Simulation summary

According to r²SCAN, CaAl$_{2}$Si$_{3}$O$_{10}$·2H$_{2}$O (No. 9) has an electron occupation of the 3p subshell per aluminum atom of 0.7, a band center ε_3p − E$_{VBM}$ of occupied Al states of -3.36 eV, an electron occupation of the 1s subshell per hydrogen atom of 0.3, a band center ε_1s − E$_{VBM}$ of occupied H states of -6.28 eV, an electron occupation of the 3p subshell per silicon atom of 0.9 and a band center ε_3p − E$_{VBM}$ of occupied Si states of -4.03 eV.